compound  system  functional  remark  result
Na at the Cu(111)/Ru(0001) coincidence interface  one solute atom per 0.72 nm², matched at 13:12 surface cells, rotated by 16.1°, Ru strained by -2.7% and -2.7%  DFT-r2SCAN  not checked against measurements; an idealized interface, with no sites tried inside the Ru; the conductor would break within itself first  ΔE_seg (free surface) for a solute moving from a bulk Cu substitutional site onto the Cu fracture surface, negative if bound -2.61 eV
arsenic at the coincidence-lattice interface of copper (111) with the (0001) face of β-phase Si3N4  one solute atom per 0.50 nm², matched at 9:1 surface cells, rotated by 0°, Si3N4 strained by -0.3% and -0.3%  DFT-r2SCAN  not checked against measurements; an idealized interface, with no sites tried inside the Si3N4; the conductor would break within itself first; the fracture surfaces are metastable  ΔE_seg (free surface) for a solute moving from a bulk Cu substitutional site onto the Cu fracture surface, negative if bound -1.67 eV
Cl at the coincidence interface of Cu(111) with two sheets of 2H-MoS2  one solute atom per 1.04 nm², matched at 19:12 surface cells, rotated by 6.6°, MoS2 strained by -0.2% and -0.2%  r2SCAN+rVV10  not checked against measurements; an idealized interface, with no sites tried inside the MoS2  ΔE_seg (free surface) for a solute moving from a bulk Cu substitutional site onto the Cu fracture surface, negative if bound -3.86 eV
Mg solute in the Σ19 (331)/[1-10] symmetrical tilt grain boundary of fcc Cu  one solute atom per 1.11 nm²  DFT-r2SCAN  not checked against measurements  surface segregation energy from a substitutional site in bulk Cu, solute at its most stable site on either fracture surface (negative if bound) -0.77 eV
Sn at the Cu(111)/W(110) coincidence interface  one solute atom per 1.11 nm², matched at 10:8 surface cells, rotated by 5.3°, W strained by -0.3% and -2.3%  DFT-r2SCAN  not checked against measurements; an idealized interface, with no sites tried inside the W; the conductor would break within itself first  E_seg^FS (solute on the W fracture surface vs. substitutional in bulk Cu, negative if bound) -1.63 eV